With HISS, we obtain for AuIn₈(100) [I4/mmm] (4.9 Å film) a work function of 4.31 eV. With DFT-r2SCAN, we obtain for Ba₂Au₃Zn₄Sn [P4̄m2] a density of states within about 0.4 eV of the Fermi level of 0.469 states/eV per atom. With r2SCAN+D4, we obtain for a sheet of Bi2Sb3GaTe9 [Cm] (1 layer) a cleavage energy of 0.26 J/m2. Calculations on CrPt₁₂Pd₃ [P4/mmm] with DFT-PBEsol yield an elastic constant C13 of 224.2 GPa, an elastic constant C33 of 349.6 GPa, an elastic constant C44 of 98.50 GPa, a largest spin moment on one atom of 2.366 μB and a Poisson's ratio (Hill average) of 0.360. Calculations on an atomically thin sheet of TaMn₂S₆ [C2/m] (2 layers) with DFT-HSE06 yield a density of states within about 0.2 eV of the Fermi level of 0.201 states/eV per atom, a spin polarisation near the Fermi level of 66.60 % and a largest spin moment on one atom of 3.531 μB. Calculations on WFe₄Al [F4̄3m] with DFT-r2SCAN yield a density of states within about 0.4 eV of the Fermi level of 0.604 states/eV per atom, a spin polarisation near the Fermi level of 22.30 % and a largest spin moment on one atom of 2.381 μB. Calculations on substitutional Nb on the Zn site in ZnTe [P6₄22] (1 in 12) with vdW-DF2 (remark: doubtful: the moment doesn't fit the electron count, so bands are partly filled on this k-mesh) yield a net spin moment of the cell of 2.89 μB and a largest spin moment on one atom of 1.776 μB. Calculations on AgTaF₆ [P4₂/mcm] with HLE16 yield a calculated widest gap near the Fermi level of 4.175 eV and a calculated gap between filled and empty levels of 4.175 eV.